Computed values

PBEsol ΔSCF on r2SCAN+rVV10 geometries run on clean β-Si3N4(10-10) surface, Ga atom (in a molecule with no bond to the surface; bonded to 2 C) of intact adsorbed GaMe3, coverage 0.76 per nm² (remark: not checked against measurements; partly dissociated, with a bond stretched by over 18%; at best metastable, as a reacted form is lower; less sure, as electrons probably drifted into a level that the hole pulls down; a charge-transfer final state, so the main line may lie higher) finished: ΔBE(Ga 2p3/2) relative to Ga bonded to 3 C in GaMe3(g) = 2.15 eV
PBEsol run on BaTiO3 perovskite (2 N_O + 1 O vacancy per 8 f.u.), lowest arrangement found, stress-free, space group P1, pseudocubic axes a ≤ b ≤ c (remark: not checked against measurements) finished: lattice parameter along the a axis = 3.957 Å, b-axis lattice constant = 4.009 Å, c-axis lattice constant = 4.039 Å, V/f.u. = 64.08 Å^3, avg. ∠M–X–M (X = anion linking MX₆ octahedra) = 171.0 °, max. cell-angle deviation from 90° = 0.2 °
G0W0@ωB97X-D3(BJ)//ωB97X-D3(BJ) run on gaseous Co(C2H4)2, name: bis(ethylene)cobalt (remark: not checked against measurements; spin-contaminated) finished: ionization energy of occupied level 1, counted from the highest, degenerate levels grouped = 6.4 eV, ionization energy of occupied level 2, counted from the highest, degenerate levels grouped = 7.2 eV, ionization energy of occupied level 3, counted from the highest, degenerate levels grouped = 7.4 eV, ionization energy of occupied level 4, counted from the highest, degenerate levels grouped = 7.5 eV, ionization energy of occupied level 5, counted from the highest, degenerate levels grouped = 8.5 eV, ionization energy of occupied level 6, counted from the highest, degenerate levels grouped = 8.5 eV
rev-vdW-DF2 run on the reaction Ir(C2H4)2(Cp)* → Ir(C2H4)2* + (Cp)* on Ir(211) precovered with 7.7 O per nm², 1.82 nm² cell (remark: this method missed its lab check on clean surfaces' barriers; the barrier may be too high, as the path starts above the reactants' lowest state; a lower path may have been missed; DFT didn't follow the whole path) finished: energy barrier for the surface reaction from the adsorbed initial state = 1.28 eV
r2SCAN+rVV10 run on wurtzite Zn0.67Mg0.33O with Zr on 2.08% of the cation sites and compensating vacancies on 2.08% of the cation sites, stress-free, one quasi-random Zn30Mg16ZrO48 cell, uniform polarization reversal through the layered hexagonal structure finished: mean anion displacement between the two polarization states, relative to the cations = 1.046 Å, effective charge per anion over the polarization reversal path = -2.00 e
rev-vdW-DF2 run on reaction Ru(acac)3* → Ru(acac)2* + acac* on Al-terminated RuAl(100) precovered with 11.2 H per nm², 1.61 nm² cell, acac: acetylacetonate (remark: this method missed its lab check on clean surfaces' barriers) finished: energy barrier for the surface reaction from the adsorbed initial state = 0.69 eV
r2SCAN molecular dynamics run on fluorinated monoclinic HfO2(-111) with 18.3 × 10¹⁴ F atoms/cm², recoil ejection of HfF5 from the surface, kick along the outward normal to the group HfF5 as a whole with ligands that it shared with its neighbours, which has 3 Hf-O and 7 F-Hf bonds to the surface and whose Hf lies 1.78 Å below the highest atom, 1.31 nm² cell at 0 K, one trajectory after a recoil of 11.4 eV, the departing fragment being the kicked atoms with any ligands that hung on them, less any that have broken away (remark: may be off, as the trajectory didn't conserve energy well) finished: force opposing the fragment's departure at 20.04 fs = 8.89 eV/Å, force opposing the fragment's departure at 44.04 fs = 3.92 eV/Å, force opposing the fragment's departure at 74.04 fs = 2.73 eV/Å, force opposing the fragment's departure at 109.49 fs = 3.20 eV/Å, force opposing the fragment's departure at 157.51 fs = 1.81 eV/Å, force opposing the fragment's departure at 214.01 fs = 0.86 eV/Å
HSE06 on r2SCAN geometries run on indium zinc oxide (amorphous, 2 In per 1 Zn), O atom (bonded to 2 In and 1 Zn; 3.58 Å from the defect) at an O vacancy with one H 4.4 Å away (charge -1; as H on metal; the missing O was bonded to 2 In and 2 Zn; the metals nearest to the vacant site are In at 1.8 Å, In at 2.0 Å, Zn at 2.2 Å, Zn at 3.2 Å and In at 3.5 Å) (remark: such values missed their lab check; a learned potential made the glass; the structure isn't a minimum in HSE06; it may ionize in a larger cell; metals trap two of the electrons, and in HSE06 such forms are almost never as stable as charge +1) finished: C_Q(¹⁷O) = 3.71 MHz
HSE06 ΔSCF run on nitrided SiO2 on 4H-SiC(11-20), N atom (bonded to 1 H at 1.03 Å and 3 Si at 1.83 to 1.90 Å; bonded to the added H; 0.8 Å into the 4H-SiC from the interface) at interstitial H (charge +1; at the interface) in a stack (remark: atoms' shifts narrowly missed their lab check; one small model of the interface) finished: EB(N 1s, with defect) − EB(N 1s, same atom without defect) = 2.91 eV
HSE06 run on hexagonal lanthana, nickel substituting for lanthanum (Ni_La), charge +1, spin 2, about Cs symmetry, nucleus: O with 1 Ni at 1.86 Å and 3 La at 2.52 to 2.67 Å, 1.86 Å from the atom with the most spin, mean of 2 alike (remark: a lower, rearranged state exists) finished: PAW-sphere p spin population of the atom = 0.233 electrons
r2SCAN run on ordered Hf0.5Zr0.5O2 (space group Cmmm, no. 65), rhodium substituting for zirconium (Rh_Zr) finished: Q_Bader(Rh), q = +2 = 2.03 e, Q_Bader(Rh), q = +1 = 1.89 e, Q_Bader(Rh), q = 0 = 1.70 e, Q_Bader(Rh), q = -1 = 1.44 e, Q_Bader(Rh), q = -2 = 1.12 e, Q_Bader(Rh), q = -3 = 0.78 e
RPBE run on Mg3/Cu(100), lowest form found, unreacted with the surface (remark: the same calculation in r2SCAN+rVV10 missed its lab check; a much lower form may have been missed; the program warned about an electronic state) finished: energy gain per atom on clustering of isolated adatoms (positive if clustering is favorable) = 0.09 eV, energy required to detach a single atom from the cluster onto the bare surface as an isolated adatom = 0.12 eV, formation energy per metal atom (reference: bulk metal) = -0.09 eV, E_bind per atom, free-atom reference (positive = stable) = 1.43 eV